## Ti₆RhS₁₂ (#12)
r2SCAN results
modulus of elasticity in shear: 45.2 GPa
Young modulus: 110 GPa
Poisson's ratio ν: 0.22
calculated density: 3.71 g cm⁻³
inverse volume compressibility: 62.4 GPa
universal elastic anisotropy (AU): 0.56

## RuNiBa₃SbO₉ (#164)
r²SCAN+U results
modulus of elasticity in shear: 58.6 GPa
Young modulus: 151 GPa
Poisson's ratio ν: 0.29
calculated density: 6.66 g cm⁻³
inverse volume compressibility: 120 GPa
universal elastic anisotropy (AU): 0.26

## C₈H₈O₄F₂ (#2)
r²SCAN+rVV10 results
modulus of elasticity in shear: 8.7 GPa
Young modulus: 22.3 GPa
Poisson's ratio ν: 0.28
calculated density: 1.74 g cm⁻³
inverse volume compressibility: 15.7 GPa
universal elastic anisotropy (AU): 4.9

## Ir₂Co (#63)
r2SCAN results
modulus of elasticity in shear: 172 GPa
Young modulus: 433 GPa
Poisson's ratio ν: 0.26
calculated density: 18.5 g cm⁻³
inverse volume compressibility: 298 GPa
universal elastic anisotropy (AU): 0.37

## AuHf₂C (#63)
r2SCAN results
modulus of elasticity in shear: 65.4 GPa
Young modulus: 175 GPa
Poisson's ratio ν: 0.34
calculated density: 14.7 g cm⁻³
inverse volume compressibility: 181 GPa
universal elastic anisotropy (AU): 3.9

## Zr₅Y (#189)
r2SCAN results
modulus of elasticity in shear: 42.2 GPa
Young modulus: 108 GPa
Poisson's ratio ν: 0.28
calculated density: 6.11 g cm⁻³
inverse volume compressibility: 82.8 GPa
universal elastic anisotropy (AU): 0.06

## MnBaRbO₄ (#62)
r²SCAN+U results
modulus of elasticity in shear: 24.5 GPa
Young modulus: 63.9 GPa
Poisson's ratio ν: 0.30
calculated density: 4.74 g cm⁻³
inverse volume compressibility: 54.1 GPa
universal elastic anisotropy (AU): 0.40

## PtSrSi (#198)
r2SCAN results
modulus of elasticity in shear: 29.9 GPa
Young modulus: 80.6 GPa
Poisson's ratio ν: 0.35
calculated density: 7.48 g cm⁻³
inverse volume compressibility: 87.5 GPa
universal elastic anisotropy (AU): 0.45